Calculated properties

compound  space group  method  direct absorption at 589 nm [per μm]  efficiency of an ideal solar cell 0.5 μm thick by direct absorption [%]
ZnIn2Se4 (zinc indium selenide)  Fd-3m, #227  r2SCAN+rVV10 shifted to the HSE06 gap  4.8  21.5
MgMnCr4Se8  F-43m, #216  r2SCAN shifted to the HSE06 gap  4.8  14.2
TaOsSb  F-43m, #216  r2SCAN shifted to the HSE06 gap  0.00  6.2
half-Heusler HfPdSn  F-43m  r2SCAN shifted to the HSE06 gap  47  5.3
TaRhGe  F-43m, #216  r2SCAN shifted to the HSE06 gap  0.00  12.5
CsSi (cesium monosilicide)  P-43n, #218  r2SCAN shifted to the HSE06 gap  0.00  19.0
TaMnCoGa  F-43m, #216  r2SCAN shifted to the HSE06 gap  17  24.4
NdN (neodymium nitride)  Fm-3m, #225  r2SCAN shifted to the HSE06 gap  24  17.2
cubic perovskite barium zirconium sulfide  -  r2SCAN+rVV10 shifted to the HSE06 gap  11  19.2
Ag3CuSe2  I4132, #214  r2SCAN shifted to the HSE06 gap  24  15.2
Pr2Pd2O7  Fd-3m, #227  r2SCAN shifted to the HSE06 gap  0.00  5.8
KTaBr6  F-43m, #216  r2SCAN+rVV10 shifted to the HSE06 gap  0.00  6.5
K4CdPu3O12  Im-3m, #229  r2SCAN shifted to the HSE06 gap  0.00  16.2
HoCu3Fe4O12  Im-3, #204  r2SCAN+U shifted to the HSE06 gap  3.7  21.6
clausthalite (lead selenide)  -  r2SCAN+rVV10 shifted to the HSE06 gap  22  20.9
Ra2CeUO6  Fm-3m, #225  r2SCAN+U shifted to the HSE06 gap  0.00  2.4
Ca6Si2NF  Fm-3m  r2SCAN shifted to the HSE06 gap  25  22.1
MoO3 (molybdenum(VI) oxide)  Pm-3m, #221  r2SCAN shifted to the HSE06 gap  36  7.6
BaSrHgSn  F-43m, #216  r2SCAN shifted to the HSE06 gap  64  8.2
KSi (potassium silicide)  P-43n, #218  r2SCAN shifted to the HSE06 gap  3.8  25.1
K2PbNpO6  Fm-3m, #225  r2SCAN shifted to the HSE06 gap  0.00  2.6
skutterudite iridium triantimonide  -  r2SCAN shifted to the HSE06 gap  18  20.0
cubic antiperovskite K3OBr  -  r2SCAN+rVV10 shifted to the HSE06 gap  0.00  16.5
TmAuSn  F-43m  r2SCAN shifted to the HSE06 gap  47  0.2
ZnCoFe4O8  F-43m, #216  r2SCAN+U shifted to the HSE06 gap  0.00  4.2
half-Heusler LiMgAs  -  r2SCAN shifted to the HSE06 gap  0.00  8.4
Zr3Ni3Bi4  I-43d, #220  r2SCAN shifted to the HSE06 gap with spin–orbit coupling  79  12.3
Sr3BiI3  Pm-3m, #221  r2SCAN shifted to the HSE06 gap with spin–orbit coupling  9.0  32.3
TiCoBi  F-43m  r2SCAN shifted to the HSE06 gap  0.00  8.4
LiIn5O8  F-43m  r2SCAN shifted to the HSE06 gap  0.00  8.0
Ca2AuP  Fm-3m, #225  r2SCAN shifted to the HSE06 gap  39  19.9
cesium silver bismuth chloride double perovskite  -  r2SCAN shifted to the HSE06 gap with spin–orbit coupling  0.00  5.2